First-principles data

| formula | space group | method | wavelength of the dip in R(λ) [nm] | reflectance at the dip [%] |
|---|---|---|---|---|
| CaMgAg4Ga2 | R-3m | DFT (r2SCAN) | 460 | 52 |
| Sc3Pd4In2 | P-3m1 | DFT (r2SCAN) | 520 | 36 |
| Sn2Mg3La | C2/m, #12 | DFT (r2SCAN) | 670 | 53 |
| V7Ge | Pm-3 | DFT (r2SCAN) | 460 | 55 |
| Tl3Ho5 | I4/mcm, #140 | DFT (r2SCAN) | 470 | 30 |
| Ga4ZnMg3 | C2/m, #12 | DFT (r2SCAN) | 690 | 72 |
| Cs3Pb2Br9 | P-3m1 | r2SCAN+rVV10 | 660 | 8 |
| SmCuIn | P-62m | DFT (r2SCAN) | 440 | 44 |
| Ga2CuMg3 | Ibam, #72 | DFT (r2SCAN) | 720 | 64 |
| Sr4Rh3C5 | C2/m | DFT (r2SCAN) | 700 | 32 |
| PtPrSb | P6_3mc, #186 | DFT (r2SCAN) | 410 | 38 |
| Al3Co2Si | Fd-3m, #227 | DFT (r2SCAN) | 420 | 40 |
| Ac2Au4ZnSi3 | P-4m2 | DFT (r2SCAN) | 650 | 46 |
| Co2PrB2 | I4/mmm, #139 | DFT (r2SCAN) | 400 | 34 |
| AuIr3La2Si4 | P-4m2, #115 | DFT (r2SCAN) | 450 | 35 |
| ScMg2Sb | P4/mmm | DFT (r2SCAN) | 650 | 42 |
| Sn2In3PdCa3 | P-62m, #189 | DFT (r2SCAN) | 430 | 48 |
| ZnAuTa4C2 | P-6m2, #187 | DFT (r2SCAN) | 420 | 43 |
| Pt2IrRhLa6 | R3, #146 | DFT (r2SCAN) | 480 | 38 |
| NiZrSb | P-6m2, #187 | DFT (r2SCAN) | 440 | 41 |
| MgHfRhPd | F-43m | DFT (r2SCAN) | 490 | 35 |
| Ir7Sc3B2 | Cmmm, #65 | DFT (r2SCAN) | 570 | 50 |
| CuPd3Sc4 | P4/mmm, #123 | DFT (r2SCAN) | 440 | 22 |
| RhTh2B10 | Pbam, #55 | DFT (r2SCAN) | 540 | 34 |
| ZrRu3B2 | P6/mmm | DFT (r2SCAN) | 650 | 44 |
| Hg2Sr3 | P4/mbm, #127 | DFT (r2SCAN) | 550 | 67 |
| Ga5Rh9Ca4 | R-3m, #166 | DFT (r2SCAN) | 650 | 62 |
| PtAu2In6 | Immm | DFT (r2SCAN) | 600 | 51 |
| RuCeSi | P4/nmm, #129 | DFT (r2SCAN) | 410 | 43 |
| MnRuZn2 | I4/mmm | DFT (r2SCAN) | 680 | 49 |
| AuAg3Ca | I4mm, #107 | DFT (r2SCAN) | 700 | 66 |
| Mn11Si5 | Pm-3m, #221 | DFT (r2SCAN) | 560 | 43 |